Simulation summary

## thenardite-type Ag2SO4
G0W0 from r2SCAN (with r2SCAN's spin-orbit coupling added) results
smallest direct bandgap in single-shot GW (G₀W₀) with spin–orbit effects: 3.93 eV
theoretical direct QP gap minus fundamental QP gap (G_0W_0, SOC included): 0.30 eV